DFT results

[r²SCAN] hexagonal WC (P6̄m2, no. 187), He bound to the W vacancy, 6 C and 8 W around He, counting the energy to form the vacancy, He dissolved from its own gas, removed W placed in a pure W reservoir (remark: not checked against measurements): solution energy (without zero-point energy) = 7.88 eV, solution energy (with zero-point energy) = 7.99 eV
[HSE06-D3(BJ) on r2SCAN+rVV10 geometries] bilayer of GaSe-type Ga2SSe (S-Ga-Ga-Se from the bottom) on GaSe in AbbA CbbC stacking, anion positions in capital letters, lowest plane first, strained to remove the lattice mismatch (remark: not checked against measurements; sensitive to the layer spacing, which this method didn't relax): energy relative to AbbA BaaB stacking = -4.57 meV per unit cell
[B2GP-PLYP-D3(BJ)//ωB97X-D3(BJ)] the gas-phase dissociative ionization e⁻ + Ga(NH2)(NHtBu)2 → Ga(NH2)(NHtBu)⁺ + NHtBu + 2 e⁻ (remark: not checked against measurements): thermochemical threshold energy at 0 K = 9.71 eV
[BEEF-vdW on rev-vdW-DF2 geometries] pristine α-Al₂O₃(11̄02), ordered monolayer of the amine C10H6F17N (R-NH2 → RNH2*, R = 1H,1H,2H,2H-perfluorodecyl) (remark: this kind of calculation missed its lab check): packing density with the lowest energy per molecule (out of 2.05, 2.74 and 3.08) = 2.74 molecules/nm²